With r2SCAN meta-GGA, we obtain for an O atom (bonded to 1 In and 2 Ga; 3.03 Å from the defect) at an O vacancy holding two H (charge +2; as one H on metal and a hydroxyl; the missing O was bonded to 1 In and 2 Ga; nearest metals Ga at 1.6 Å, In at 2.1 Å, Ga at 2.7 Å, Ga at 3.0 Å and In at 3.2 Å) in amorphous In-Ga oxide (In:Ga = 1:1) (remark: such values missed their lab check; a learned potential made the glass; the sign means little, as η is near 1) a quadrupole coupling C_Q of ¹⁷O of 3.36 MHz and a field-gradient asymmetry η of 0.99.
With B2GP-PLYP-D3(BJ)//ωB97X-D3(BJ), we obtain for gaseous SiMe(OEt)3 (name: triethoxy(methyl)silane) (remark: not checked against measurements) a vertical ionization energy of 9.85 eV and an adiabatic ionization energy of 9.36 eV.
Calculations on (111)-oriented polar orthorhombic Hf0.5Zr0.5O2 (space group Pca2_1) between short-circuited (0001)-oriented ruthenium electrodes (6 cation planes thick, ordered alloy, hcp Ru strained to fit the film, abrupt single-domain model, polarization counted from cubic fluorite, with 1 O removed for each outermost cation at its top interface, polarized away from the top interface) with LDA on r2SCAN+rVV10 geometries (remark: the same calculation in HSE06 missed its lab check) yield an electron barrier (interface that the polarization points away from) of 1.27 eV, an electron barrier (interface that the polarization points toward) of 1.64 eV, a hole barrier (interface that the polarization points away from) of 2.69 eV and a hole barrier (interface that the polarization points toward) of 2.33 eV.
With ωB97M-V/SMD//B3LYP-D4 with no outer waters, we obtain for the ligand-exchange equilibrium [Ge(OH)4] + C2H5NO2 ⇌ [Ge(C2H4NO2)(OH)3] + H2O in water (ligand, in any protonation state: acetohydroxamate) (remark: not checked against measurements, and ωB97M-V/SMD's mean absolute error on binding constants is 8.1 log units) a log10 of the equilibrium constant at 25 °C of 2.4 and a standard Gibbs energy of reaction at 25 °C of -13.8 kJ/mol.